First-principles data

r2SCAN+rVV10 run on 2D Si2SSe (SnS prototype), top Si+S, bottom Si+Se, with no polar displacement, on the polar form's lattice (remark: not checked against measurements; the gap closes away from the polar form, so it's sensitive to the k-mesh; the gap closes, so it's sensitive to the k-mesh) finished: relative energy E_rel with the polar configuration as reference = 1302.41 meV per 4-atom cell